CaYSe2 (R-3m)
functional: PET-OMat-S (machine-learned potential)
ΔE vs. P4/mmm order: -4.902 meV per atom

ScNi3B2 (P6/mmm)
functional: DFT-PBEsol
heat of formation: -0.54 eV atom⁻¹

Pd5Bi (Cmme), uniaxial ε_[100] = +2.25%, ε⊥ = 0
functional: DFT-HSE06
near-Fermi-level density of states (DOS, window half-width ≈ 0.4 eV): 0.416 states/eV per atom
energy relative to the unstrained structure: 5.025 meV per atom
uniaxial stress (+ tensile, − compressive): 4.268 GPa

CoRu2Ag (P4/mmm), at the lattice parameters of CoRu2Cu
functional: BLYP+SOC
near-Fermi-level density of states (DOS, window half-width ≈ 0.2 eV): 1.173 states/eV per atom
largest local spin magnetic moment μ_spin: 0.541 μB
magnitude of the largest atomic orbital magnetic moment: 0.017 μB

Ag2HgGeSe2Te2 (C2)
functional: GW (G0W0@HSE06)
calculated E_gap: 0.75 eV

Mg2ZnO3 (I4/mmm), +0.5% (100) biaxial strain
functional: rigid-ion Morse (force field)
average volume per atom: 9.4 A^3/atom

CsGeO6Cl (P312), +1.6% uniaxial strain along [11-20], other dimensions held
functional: DFT-HSE06
calculated E_gap: 4.06 eV

Nb3TeI7 (P3m1), uniaxial strain ∥ [11-20]: -0.8%
functional: r2SCAN+D3(BJ)
average transverse strain: 0.171 %